Simulation summary

Task: estimate the r²SCAN on HSE06 geometries result for the Zn_Si defect in alpha-quartz SiO2 (P3221, No. 154) (charge -1, spin 1/2, about C2 symmetry, nucleus: O with 2 Si at 1.60 to 1.62 Å, 2.59 Å from the atom with the most spin, mean of 2 alike) (remark: in a test radical the isotropic part was over 25% off the all-electron value).
Answer: a_iso(¹⁷O) -6.87 MHz and axial component of the ¹⁷O hyperfine tensor, (A∥ − A_iso)/2 -2.29 MHz

Task: estimate the hybrid DFT (HSE06) result for the Mo_Hf defect in monoclinic HfO2 (charge 0, spin 1, about C1 symmetry, nucleus: O with 2 Hf at 2.04 to 2.11 Å and 1 Mo at 2.05 Å, 2.05 Å from the atom with the most spin).
Answer: a_iso(¹⁷O) 1.55 MHz, axial component of the ¹⁷O hyperfine tensor, (A∥ − A_iso)/2 -3.30 MHz, C_Q(¹⁷O) -3.02 MHz, electric field gradient asymmetry parameter 0.31, spin-up minus spin-down electron count in the atom's Voronoi cell 0.076 electrons and site-projected net spin of p character (PAW sphere) 0.031 electrons